Calculated properties

At the optB88-vdW//rev-vdW-DF2 level, the reaction SiH* → H* + Si* on Si-terminated Mo3Si(110) precovered with 14.8 Si per nm² (1.35 nm² cell) (remark: the same calculation in rev-vdW-DF2 missed its lab check on clean surfaces' barriers; the surface itself rearranges; the layer has a lower arrangement that the search missed) shows an E$_{TS}$ − E(separately adsorbed products) of 1.08 eV.
According to RPBE//rev-vdW-DF2, the step Si$_{3}$H$_{8}$* → SiH$_{3}$SiHSiH$_{3}$* + H* on EtCp-precovered NiSi(111) (Ni/Si termination, 1.9 EtCp nm⁻²) (1.54 nm² cell) has an E$_{TS}$ − E(separately adsorbed products) of 1.78 eV and a transition-state energy relative to the gas-phase reactant of 0.88 eV.
At the r2SCAN+rVV10//rev-vdW-DF2 level, the reaction H2* → 2 H* on Ru/Si-terminated CsCl-type RuSi(110) precovered with 8.2 Cl per nm² (0.97 nm² cell) (remark: the same calculation in rev-vdW-DF2 missed its lab check on clean surfaces' barriers; the surface itself rearranges; the layer rearranges into a lower form than its reference; the layer has a lower arrangement that the search missed; the search may have missed a lower arrangement of the layer) shows an E$_{TS}$ − E(separately adsorbed products) of 0.55 eV.